DFT results

[DFT-PBEsol] SrZnGa2 [Cmcm]: calculated energy gap = 0.00 eV
[DFT-HSE06] Mg2PbMnO6 [R3], Sb substituting for Mg (site 1 of 2), 1 in 8: calculated maximum gap around the Fermi energy = 1.125 eV, calculated energy gap between occupied and unoccupied states = 0.000 eV, net magnetic moment of the simulation cell (spin only) = 13 Bohr magnetons, largest single-site spin moment (m_max) = 3.247 Bohr magnetons
[PBEsol+D3(BJ)] ordered In0.5Ga0.5Al2NP2 [No. 8]: electron effective mass m* = 0.18 m₀
[DFT-PBEsol] TiPd2Zn3 [P4mm], (110) surface, 9.0 Å film (remark: doubtful): density of states within about 0.2 eV of the Fermi energy = 0.643 states/eV per atom
[optB88-vdW] Ti4Rh3 [R-3], neutral Ti vacancy (next to 8 Ti), 28-atom cell: density of states within about 0.4 eV of the Fermi energy = 1.208 states/eV per atom
[vdW-DF2] ZrSc3 [No. 123], (110) facet, 11.3 Å slab: density of states within about 0.2 eV of the Fermi energy = 2.002 states/eV per atom
[r2SCAN+rVV10] Al2GaTe3 [No. 12], two-dimensional structure, 1-layer slab: ionization energy = 5.19 eV
[DFT-PBEsol] PbSnPd2F12 [No. 166]: calculated energy gap = 0.95 eV